| crystal | space group | system | functional | remark | top zone-centre optical mode [cm⁻¹] |
|---|---|---|---|---|---|
| ZrMo2Se2Te4 | P3m1 | - | rVV10 | without LO-TO splitting | 264 |
| InAu3O6 | P-1 | - | MACE-MPA-0+D3(BJ) (machine-learned potential) | without LO-TO splitting | 647 |
| LaMoO4 | I41/a | - | PET-OMat-S (machine-learned potential) | without LO-TO splitting | 778 |
| TaRuCo2 | P4/mmm | +1.2% uniaxial strain along [100] | BEEF-vdW | without LO-TO splitting | 234 |
| VAg5Zn4 | P4/mmm | - | PBEsol | without LO-TO splitting | 225 |
| Ir4CuPd3 | Fmm2 | - | PET-OMat-S (machine-learned potential) | without LO-TO splitting | 247 |
| V3W5 | Im-3m | - | MACE-MPA-0 (machine-learned potential) | without LO-TO splitting | 284 |
| Mg2ZrNi4Ge | P4/mmm | - | MACE-MPA-0 (machine-learned potential) | without LO-TO splitting | 307 |
| RbZn4As3 | P4/mmm | +1% biaxial strain in the (001) plane, other dimensions held | MACE-MPA-0 (machine-learned potential) | without LO-TO splitting | 204 |
| C12H4N4S3 | Pna21 | at 4.5 GPa | r2SCAN+D3(BJ) | without LO-TO splitting | 3253 |
| Mn5Fe3 | Cmmm | - | r²SCAN | doubtful; without LO-TO splitting | 262 |
| Al2Mo2AgCu3 | P4mm | - | PET-OMat-S (machine-learned potential) | without LO-TO splitting | 326 |
| LiH3NBr | P21 | - | rev-vdW-DF2 | without LO-TO splitting | 3405 |
| TaSiC2 | P-4m2 | on the lattice of TiSiC2 | vdW-DF2 | without LO-TO splitting | 710 |
| ScNi4Zn | F-43m | - | SevenNet-l3i5 (machine-learned potential) | without LO-TO splitting | 354 |
| Mn8Sn | I4/mmm | - | PET-OMat-S (machine-learned potential) | without LO-TO splitting | 313 |
| K6GaBAs4 | C2 | - | PET-MAD-S 1.6+D3(BJ) (machine-learned potential) | without LO-TO splitting | 976 |
| H5PCl2 | Imm2 | - | vdW-DF2 | without LO-TO splitting | 2368 |
| Mo15Sn2Se19 | R-3c | - | PET-MAD-S 1.6 (machine-learned potential) | without LO-TO splitting | 273 |
| C8H7BrO2Ru | P-1 | at 6 GPa | r2SCAN+D3(BJ) | without LO-TO splitting | 3361 |
| NaK3ZrSe2S2 | Cmm2 | - | PBEsol | without LO-TO splitting | 394 |
| Ti3Cr2 | I4/mmm | - | SevenNet-l3i5 (machine-learned potential) | without LO-TO splitting | 286 |
| TaSi4C5 | P3m1 | - | GFN1-xTB (tight binding) | without LO-TO splitting | 810 |
| Sc2GeO5 | C2/c | +1% uniaxial strain along [010] | PBEsol | without LO-TO splitting | 816 |